## (112̄0)-oriented MgHgSeTe surface (#160), thickness t = 13.5 Å
GGA-PBE results
ionization energy: 5.27 eV

## HfSiC2 (R3m), (11-20) surface, 6.6 Å film
HSE06@PBE results
ionization energy: 4.18 eV

## (100)-oriented Ga₃As₂Sb surface (#44), thickness t = 8.3 Å
PBE+rVV10L results
ionization energy: 4.80 eV

## ScGeSbTe4 (R3m), sheet, 1 layer
LDA+SOC results
remark: doubtful
ionization energy: 4.99 eV

## MgP₂TiS₆ (#5), atomically thin sheet, 1 monolayer
r²SCAN results
remark: not the ground state
ionization energy: 4.68 eV

## (001)-oriented beta-AlGaO₃ surface (#12), thickness t = 16.8 Å
GGA-PBE results
ionization energy: 6.98 eV

## (100)-oriented Zn₂CdTe₃ surface (#119), thickness t = 11.0 Å
r²SCAN results
ionization energy: 5.41 eV

## (112̄0)-oriented Si₅CGe₄ surface (#160), thickness t = 3.8 Å
r²SCAN results
ionization energy: 5.20 eV

## (010)-oriented AlIn₂PSb₂ surface (#8), thickness t = 6.6 Å
LDA results
ionization energy: 5.15 eV

## (100)-oriented Cu₃BrI₂ surface (#44), thickness t = 4.2 Å
HSE results
ionization energy: 5.68 eV

## (112̄0)-oriented Sn₂CGe surface (#156), thickness t = 3.9 Å
LDA results
ionization energy: 4.56 eV

## Si2N2O (Cmc21), (010) surface, 8.3 Å film
PBE0@PBE results
ionization energy: 7.90 eV